Simulation summary

Compound	Symmetry	Functional	Remark	Heat of formation [eV/atom]
Nb4Pt3Rh	Pmmm	SCAN+rVV10	doubtful: it includes the strain energy of another functional's geometry	-0.81
BaYCuTe2Se	Cmc21, orthorhombic	r2SCAN meta-GGA	-	-1.60
Mg2Sc2Cu	I4/mmm, tetragonal	HSE06 hybrid DFT	doubtful: it includes the strain energy of another functional's geometry	-0.14
ErLi2Au3	P4/mmm, tetragonal	SevenNet-l3i5 (machine-learned potential)	not the ground state	-0.65
V2CSn	Ama2, orthorhombic	MACE-MPA-0 (machine-learned potential)	-	0.51
LiNbTe2	P63/mmc, hexagonal	HSE06 hybrid DFT	-	-0.81
Sb3S4	R-3m, rhombohedral	HSE06+D3(BJ)	doubtful: it includes the strain energy of another functional's geometry	-0.18
PbMoF6	P312	DFT (PBEsol)	-	-2.43